compound	symmetry	functional	result
rhombohedral CaBi₂Se₄	R3̄m	r²SCAN+rVV10	rms displacement along one axis at 0 K (Ca) 0.052 Å; rms displacement along one axis at 0 K (Bi) 0.037 Å; rms displacement along one axis at 0 K (Se) 0.045 Å
α-P3N5	C2/c	r²SCAN	rms displacement along one axis at 0 K (P) 0.037 Å; rms displacement along one axis at 0 K (N) 0.057 Å
trigonal SrMg₂As₂	P3̄m1	r²SCAN+rVV10	rms displacement along one axis at 0 K (Sr) 0.043 Å; rms displacement along one axis at 0 K (Mg) 0.057 Å; rms displacement along one axis at 0 K (As) 0.042 Å
rhombohedral Ag₆RuF₁₂	R3̄	r²SCAN	rms displacement along one axis at 0 K (Ag) 0.050 Å; rms displacement along one axis at 0 K (Ru) 0.041 Å; rms displacement along one axis at 0 K (F) 0.077 Å
kukharenkoite-(La) (Ba₂La(CO₃)₃F)	-	r²SCAN	rms displacement along one axis at 0 K (Ba) 0.038 Å; rms displacement along one axis at 0 K (La) 0.033 Å; rms displacement along one axis at 0 K (C) 0.053 Å; rms displacement along one axis at 0 K (O) 0.065 Å; rms displacement along one axis at 0 K (F) 0.068 Å
L12 TiZn₃	-	r²SCAN	rms displacement along one axis at 0 K (Ti) 0.042 Å; rms displacement along one axis at 0 K (Zn) 0.045 Å
trigonal CoTe₂	P3̄m1	r²SCAN+rVV10	rms displacement along one axis at 0 K (Co) 0.043 Å; rms displacement along one axis at 0 K (Te) 0.038 Å
chalcopyrite CdSnAs₂	-	r²SCAN+rVV10	rms displacement along one axis at 0 K (Cd) 0.047 Å; rms displacement along one axis at 0 K (Sn) 0.040 Å; rms displacement along one axis at 0 K (As) 0.044 Å
orthorhombic YCuO₃	Pnma	r²SCAN	rms displacement along one axis at 0 K (Y) 0.035 Å; rms displacement along one axis at 0 K (Cu) 0.037 Å; rms displacement along one axis at 0 K (O) 0.054 Å
cubic K₃BiTe₃	P2₁3	r²SCAN+rVV10	rms displacement along one axis at 0 K (K) 0.068 Å; rms displacement along one axis at 0 K (Bi) 0.042 Å; rms displacement along one axis at 0 K (Te) 0.048 Å
rhombohedral Sr₃ScIrO₆	R3̄c	r²SCAN	rms displacement along one axis at 0 K (Sr) 0.038 Å; rms displacement along one axis at 0 K (Sc) 0.039 Å; rms displacement along one axis at 0 K (Ir) 0.025 Å; rms displacement along one axis at 0 K (O) 0.056 Å
tetragonal Ca₄SbAsO	I4mm	r²SCAN	rms displacement along one axis at 0 K (Ca) 0.054 Å; rms displacement along one axis at 0 K (Sb) 0.038 Å; rms displacement along one axis at 0 K (As) 0.044 Å; rms displacement along one axis at 0 K (O) 0.060 Å